Simulation summary

Task: estimate the r2SCAN+rVV10 result for YTe₃ (yttrium tritelluride) in Cmcm.
Answer: barrier to sliding 4.05 meV/Å²